1. Mn2Fe3Al4 [P-3m1, No. 164]: r²SCAN width of the hyperbolic range of photon energy 0.00 eV, chroma C* 7, lightness L* 71.5, redness a* 6, yellowness b* -3, least plasma energy over polarisations 5.28 eV
2. Ta5Ge3 [I4/mcm, No. 140]: r²SCAN shear modulus 107 GPa, Young's modulus 275 GPa
3. Fe7Ti5O18 [P1, No. 1]: Meep, on r2SCAN+U with the gap of HSE06 wire-grid extinction ratio at 248 nm 19.8 dB, wire-grid transmittance at 248 nm 54 %
4. Nd2Mo3O12 [C2/c, No. 15]: HSE energy of formation -2.52 eV/atom
5. Ba2NiUO6 [Fm-3m, No. 225]: r2SCAN+U calculated least direct gap 1.65 eV
6. FeBrCl [Cmc21, No. 36]: r2SCAN+U+rVV10 net moment 0.00 μB/atom
7. ScAlO3 perovskite(112): r²SCAN surface energy 1.67 J/m2
8. CrB-type YSi [Cmcm]: Meep, on r2SCAN wire-grid extinction ratio at 193 nm 19.7 dB, wire-grid transmittance at 193 nm 32 %
9. Sc4Ga2O [I4/mmm, No. 139]: r²SCAN (remark: without scattering by electrons; metallic, and in good metals electrons carry most of the heat; the lattice part leaves out scattering by electrons, so may be too high) lattice thermal conductivity along a at 300 K by the Boltzmann equation in r2SCAN 8.39 W/(m K), lattice thermal conductivity along b at 300 K by the Boltzmann equation in r2SCAN 8.39 W/(m K), lattice thermal conductivity along c at 300 K by the Boltzmann equation in r2SCAN 2.87 W/(m K), mean lattice thermal conductivity with one isotope of each element at 300 K by the Boltzmann equation in r2SCAN 6.60 W/(m K), lattice thermal conductivity in its best direction at 300 K by the Boltzmann equation in r2SCAN 8.39 W/(m K)
10. RbBePO4 [Pna21, No. 33]: r²SCAN shear modulus 38 GPa, Young's modulus 95 GPa
11. Zn3BeTe4 [I-42m, No. 121]: HSE06 with spin-orbit coupling where it matters, averaged at 300 K, over all directions mean hole mass in HSE06 0.46 mₑ
12. Sr2Ca2Sb2O [I4/mmm, No. 139]: HSE net moment 0.00 μB/atom
13. CaGeO3 [C2/c, No. 15]: HSE calculated band gap 4.95 eV
14. CuBe2GaSe4 [I-42m, No. 121]: r²SCAN lattice thermal conductivity along a at 300 K by the Boltzmann equation in r2SCAN 17.79 W/(m K), lattice thermal conductivity along b at 300 K by the Boltzmann equation in r2SCAN 17.79 W/(m K), lattice thermal conductivity along c at 300 K by the Boltzmann equation in r2SCAN 15.26 W/(m K), free path beyond which half of the heat is carried at 300 K by the Boltzmann equation in r2SCAN 175.0 nm, mean lattice thermal conductivity with one isotope of each element at 300 K by the Boltzmann equation in r2SCAN 17.67 W/(m K), share of the heat-carrying phonons' scattering that is by four-phonon collisions at 300 K by the Boltzmann equation in r2SCAN 9.2 %
15. Ti2WIn [Fm-3m], (111) surface: r²SCAN surface energy 2.22 J/m2
16. perovskite LaLuO3: HSEsol net moment 0.00 μB/atom